C$_8$H$_{10}$N$_2$OS [P$\bar{1}$] by r²SCAN+rVV10 => energy separation between the two highest valence bands 0.15 eV
K$_2$PmSmTe$_4$ [P2/m] by r²SCAN+rVV10 => energy separation between the two highest valence bands 0.00 eV
LuZn$_3$P$_3$ [P6$_3$/mmc] by DFT-r2SCAN => energy separation between the two highest valence bands 0.00 eV
alpha-cesium perrhenate by DFT-r2SCAN => energy separation between the two highest valence bands 0.00 eV
Cs$_2$CdSnBr$_6$ [Fm$\bar{3}$m] by r²SCAN+rVV10 => energy separation between the two highest valence bands 1.41 eV
Bi5CuS8 [C2] by DFT-r2SCAN => energy separation between the two highest valence bands 0.44 eV
C11H9F2NO2 [P-1] by r²SCAN+rVV10 => energy separation between the two highest valence bands 0.18 eV
BaSn$_2$GeBr$_8$ [P2/m] by r²SCAN+rVV10 => energy separation between the two highest valence bands 0.79 eV
1T-titanium(IV) sulfide [P$\bar{3}$m1] by r²SCAN+rVV10 => energy separation between the two highest valence bands 0.00 eV
Ba$_4$Ta$_2$O$_9$ [C2/c] by DFT-r2SCAN => energy separation between the two highest valence bands 0.01 eV
C$_7$H$_{16}$N$_8$O$_4$S$_2$ [C2] by r²SCAN+rVV10 => energy separation between the two highest valence bands 0.00 eV
IrSi3P2 [P1] by DFT-r2SCAN => energy separation between the two highest valence bands 0.52 eV
Na$_2$Sr$_3$CeO$_6$ [C2/m] by DFT-r2SCAN => energy separation between the two highest valence bands 0.01 eV
BiReO4(OH)2 [P1] by DFT-r2SCAN => energy separation between the two highest valence bands 0.49 eV
Cd$_3$ZnTe$_4$ [P$\bar{4}$3m] by r²SCAN+rVV10 => energy separation between the two highest valence bands 0.00 eV
K(H$_3$PO$_4$)(H$_2$PO$_4$) [P2$_1$/c] by DFT-r2SCAN => energy separation between the two highest valence bands 0.00 eV